- diamond cubic silicon (No. 227), boron–vacancy complex (B_Si–V_Si), charge 0, spin 1/2, about Cs symmetry, nucleus: Si with 4 Si at 2.36 Å, 3.81 Å from the atom with the most spin: DD-PBE0 on HSE06 geometries net unpaired spin inside the atomic Voronoi polyhedron 0.035 electrons